the reaction CoCp2(g) + CH3CH(CH3)OH(g) → Co(s) + 2 CpH(g) + CH3C(CH3)O(g)
functional: optB88-vdW//rev-vdW-DF2
remark: this method missed its lab check, putting depositions too far uphill
reaction energy (electronic): 0.29 eV
reaction free energy ΔG(T = 200 °C, pi = 1 bar for each gas): -0.64 eV
reaction free energy ΔG(T = 300 °C, pi = 1 bar for each gas): -0.81 eV
reaction free energy ΔG(T = 400 °C, pi = 1 bar for each gas): -0.98 eV

reaction Ni(iPr-dad)2(g) + 12 HCOOH(g) → Ni(s) + 4 HCN(g) + 24 CO(g) + 26 H2(g), iPr-dad: 1,4-diisopropyl-1,4-diazabutadiene
functional: RPBE//rev-vdW-DF2
remark: this method missed its lab check, putting depositions too far uphill
reaction energy (electronic): 32.91 eV
reaction free energy ΔG(T = 200 °C, pi = 1 bar for each gas): -1.36 eV
reaction free energy ΔG(T = 300 °C, pi = 1 bar for each gas): -7.07 eV
reaction free energy ΔG(T = 400 °C, pi = 1 bar for each gas): -12.82 eV

reaction Ru(C6H6)(chd)(g) + 31/3 O3(g) → Ru(s) + 12 CO2(g) + 7 H2O(g), chd: 1,3-cyclohexadiene
functional: RPBE//rev-vdW-DF2
remark: this method missed its lab check, putting depositions too far uphill
reaction energy (electronic): -79.58 eV
reaction free energy ΔG(T = 200 °C, pi = 1 bar for each gas): -84.30 eV
reaction free energy ΔG(T = 300 °C, pi = 1 bar for each gas): -85.38 eV
reaction free energy ΔG(T = 400 °C, pi = 1 bar for each gas): -86.45 eV